Calculated properties

rigid-ion Morse (force field) predicts that MgZnSnO4 (space group Imma, orthorhombic) (ε_biax = +3% in the (001) plane) has an elastic strain energy of 11.54 meV atom⁻¹ and a half-trace of the in-plane stress tensor (compression negative) of 5.226 GPa.
PBEsol predicts that InGaAsSb (space group R3m, rhombohedral) (+2% strain applied along the [0001] axis) has an atomic volume of 29 Å³/atom.
HSE06@PBE gives CdZnTe2 (space group P3m1, trigonal) a theoretical Eg of 1.3 eV.
MACE-MPA-0 (machine-learned potential) gives YNbN2S (space group P-6m2, hexagonal) (+0.5% strain applied along the [0001] axis) a lowest zone-centre optic mode frequency (negative when imaginary) of 58.19 cm⁻¹.
HSE06@PBE gives SnGeSi2O8 (space group P1, triclinic) (-0.8% strain applied along the [001] axis) a theoretical Eg of 4.8 eV.
r²SCAN gives TiNbRu4Al2 (space group R-3m, rhombohedral) (ε_biax = -1% in the (0001) plane) an atomic volume of 14 Å³/atom.
PBE predicts that VNBr (space group Cmmm, orthorhombic) (pressurized to 6 GPa) has an a-axis lattice constant of 6.306 Å, a unit cell dimension b of 9.116 Å, a length of lattice vector c of 3.024 Å, a ρ of 5.535 g cm⁻³, a mean nearest-neighbour (NN) spacing of 2.098 Å and an average Br-site bond length (3 nearest neighbors) of 2.520 Å.
GFN1-xTB (tight binding) gives In3GaAl3As7 (space group R3m, rhombohedral) (remark: without LO-TO splitting) a maximum zone-center phonon frequency (no LO-TO splitting) of 349 cm⁻¹.
PET-MAD-S 1.6+D3(BJ) (machine-learned potential) gives AlCl3 (space group C2/m, monoclinic) (+2.4% equibiaxial strain in (001), other strain components zero) an elastic strain energy of 8.054 meV atom⁻¹ and a half-trace of the in-plane stress tensor (compression negative) of 2.336 GPa.
MACE-MPA-0 (machine-learned potential) gives TlGaPAs (space group Pmm2, orthorhombic) (ε_biax = -0.75% in the (001) plane) a lowest zone-centre optic mode frequency (negative when imaginary) of 46.75 cm⁻¹.
PBE predicts that Sc2Mo4Al3C3 (space group Cmcm, orthorhombic) (ε_biax = -0.8% in the (001) plane) has a density of states within about 0.4 eV of the Fermi energy of 0.570 states/eV per atom, an elastic strain energy of 1.858 meV atom⁻¹ and a half-trace of the in-plane stress tensor (compression negative) of -2.388 GPa.
r²SCAN gives CdZn3Se2Te2 (space group Pm, monoclinic) (ε_biax = -1.2% in the (001) plane) a longest Te–neighbour distance in the first coordination sphere of 2.794 Å and a (001) out-of-plane strain of 0.925 %.
PET-OMat-S (machine-learned potential) predicts that Al3O4 (space group Fd-3m, cubic) (remark: without LO-TO splitting) has a maximum zone-center phonon frequency (no LO-TO splitting) of 615 cm⁻¹.
PBE gives Cu3Au-type Ni3Pt a density of states within about 0.2 eV of the Fermi energy of 1.634 states/eV per atom, an average electron speed at the Fermi level of 2.509 10⁵ m/s, a spin polarization near the Fermi level of -67.34 % and a highest spin magnetic moment among all atomic sites of 0.719 μB.
PBEsol gives ReWMoO9 (space group P2/m, monoclinic) a ρ of 5.731 g cm⁻³, a mean nearest-neighbour (NN) spacing of 1.877 Å, an a-axis lattice constant of 7.341 Å, a unit cell dimension b of 3.773 Å, a length of lattice vector c of 7.345 Å and a lattice parameter β (conventional cell) of 119.7 deg.
r²SCAN predicts that InBr3 (space group P63/m, hexagonal) has a theoretical minimum direct band gap of 2.608 eV.
PBE predicts that Ba2Bi (space group I4/mmm, tetragonal) (ε_biax = -1% in the (001) plane) has a density of states within about 0.2 eV of the Fermi energy of 0.629 states/eV per atom, an elastic strain energy of 1.236 meV atom⁻¹ and a half-trace of the in-plane stress tensor (compression negative) of -0.397 GPa.
PBE predicts that RhNiCu (space group I4mm, tetragonal) (ε_biax = +2% in the (001) plane) has an a-axis lattice constant of 2.702 Å, a length of lattice vector c of 10.34 Å, a ρ of 9.900 g cm⁻³, a mean nearest-neighbour (NN) spacing of 2.531 Å, a minimum distance from Rh to its nearest neighbors of 2.554 Å and a longest Rh–neighbour distance in the first coordination sphere of 2.702 Å.
PBE predicts that WSi2O6 (space group C222, orthorhombic) (remark: doubtful: the gap is so narrow that the bands may be inverted) has a reciprocal of the direction-averaged inverse hole effective mass of 1.308 m₀.
MACE-MPA-0 (machine-learned potential) gives SnCdTe2 (space group R-3m, rhombohedral) a formation enthalpy of -0.3 eV/atom.
MS2 predicts that a freestanding sheet of CdPbO2 (ε_biax = +1% in plane) (remark: doubtful) has an E_vac − E_CBM of 2.4 eV.
GFN1-xTB (tight binding) predicts that W3ZrS4Se4 (space group P-6m2, hexagonal) (+2.4% equibiaxial strain in (0001), other strain components zero) (remark: doubtful: it relaxed to a cell whose proportions differ from the given one's by over 8%) has an elastic strain energy of 12.57 meV atom⁻¹ and a half-trace of the in-plane stress tensor (compression negative) of 4.363 GPa.
PBEsol gives ScIn2AlN4 (space group P3m1, trigonal) a bulk elastic modulus of 150 GPa.
r²SCAN gives hexagonal-diamond Ge (space group P63/mmc, hexagonal) (uniaxial [11-20] strain of +2.4%, laterally clamped) an elastic strain energy of 5.692 meV atom⁻¹ and a tension-positive uniaxial stress of 3.339 GPa.